Computed values

compound, symmetry, theory, mixing energy relative to CaO3 and MgO3 in the Aea2 structure [meV/atom]
CaMgO6 (calcium magnesium oxide), #5, RPA@r2SCAN, -14.35